Task: estimate the PBEsol result for Co4 Ir1 Pt1 Ti2 [P4/mmm].
Answer: heat of formation -0.5 eV per atom

Task: estimate the MACE-MPA-0 (machine-learned potential) result for Ba2 Bi2 O5 [Ima2].
Answer: average volume per atom 20 Å³/atom

Task: estimate the PBEsol result for Pd1 Ru1 Sc2 [Fm-3m].
Answer: K_0 145 GPa

Task: estimate the SevenNet-0 (machine-learned potential) result for Fe1 Ge1 Ni2 [Fm-3m].
Answer: average volume per atom 12 Å³/atom